First-principles data

According to DFT (LDA), TiSi₃C₄ (No. 156) (uniaxial strain ε = -1.5% along [11-20]) has a length of lattice vector a of 3.116 Å, a cell parameter along the c axis of 10.28 Å, a density ρ of 3.493 g cm⁻³, a mean NN distance of 1.884 Å, a minimum distance from C to its nearest neighbors of 1.855 Å and a longest C bond length in the first coordination shell of 2.059 Å.
According to DFT-PBEsol, GeSiN₂O (No. 8) ((001)-plane biaxial strain: -1%) has a length of lattice vector a of 5.580 Å, a unit-cell parameter b of 9.020 Å, a cell parameter along the c axis of 5.005 Å, a density ρ of 3.816 g cm⁻³, a mean NN distance of 1.708 Å and a minimum distance from N to its nearest neighbors of 1.718 Å.